An O atom (bonded to 3 Hf at 2.08 to 2.10 Å; 5.4 Å into the amorphous HfO2 from the interface) in a stack of a-HfO2/a-InGaZn4O7 stack was studied in r2SCAN ΔSCF on HSE06 geometries (remark: atoms' shifts narrowly missed their lab check; one small model of the interface), where its core-level O 1s binding-energy shift (relative to the mean line inside the amorphous HfO2) equals 0.10 eV.